DFT results

CrPt9Sn2 (P4/mmm) / r2SCAN / electronic density of states N(E_F) with SO coupling: 0.84 per eV per atom